Computed values

Crystal & Space group & System & Method & Remark & Effective mass of electrons [mₑ] & measured \\
\hline
ordered RhI$_{2.5}$Br$_{0.5}$ & #8 & - & rVV10 & - & 0.80 & - \\
orthorhombic tridymite (silica) & #20 & - & M11-L & - & 0.73 & SiO2 (amorphous): electron mass 0.5 m_e (film, tunnelling effective mass, thermally grown thin oxide, Fowler-Nordheim tunnelling) \\
AlCuMg$_{2}$S$_{4}$ & #121 & - & mTASK & - & 0.40 & - \\
CuBiBaS$_{2}$Se & #63 & - & vdW-DF2 & - & 0.32 & - \\
LuInC3N6 & R3 & - & r2SCAN meta-GGA & - & 0.67 & - \\
ordered Mg$_{0.25}$Cd$_{0.25}$Zn$_{0.5}$O & #119 & - & PBEsol+U & - & 0.19 & - \\
orthorhombic tantalum(V) nitride & - & +6.75% shear strain between [001] and [010] & DFT-LDA & - & 0.42 & - \\
ordered PbZnS$_{1.5}$Te$_{0.5}$ & #38 & on the lattice of Pb2Cd2S3Te & HSE06 hybrid DFT & - & 0.57 & - \\
NaLiZnO2 & P3m1 & - & TASK & doubtful: differences from other cells or methods may come from unequal k-meshes, smearings or other settings & 0.39 & - \\
Ba$_{2}$Ca$_{2}$AsBiS & #107 & - & rSCAN & - & 0.23 & - \\
PdBa$_{2}$Te & #166 & - & r²SCAN+rVV10 & - & 0.28 & - \\
Cs2YScSe4 & P-3m1 & - & rSCAN & - & 0.65 & - \\
SO3 & Ama2 & - & r²SCAN+D3(BJ) & - & 0.73 & - \\
Ga$_{2}$MgSiO$_{6}$ & #146 & - & rSCAN & - & 0.34 & - \\
Ag3TlZrS4 & P-43m & -0.5% biaxial strain in the (001) plane & r2SCAN meta-GGA & doubtful & 0.66 & - \\
Ga$_{2}$B$_{4}$N$_{3}$As$_{3}$ & #38 & - & DFT-LDA & - & 0.41 & - \\